DFT results

[PBE0@PBE] SbNbCl8 (space group Cmmm): theoretical energy band gap = 2.54 eV
[DFT-PBE] Ti4CN3 (space group Pm-3m), at 5 GPa: theoretical energy band gap = 0.00 eV
[revPBE] Na2NbO6P (space group R32): V/N = 16.5 Å³/atom
[DFT-PBE] monoclinic silver(II) oxide, -0.8% biaxial strain in the (001) plane: total energy per atom referenced to zero strain = 0.556 meV/atom, ⟨σ_∥⟩ (tension positive) = -0.606 GPa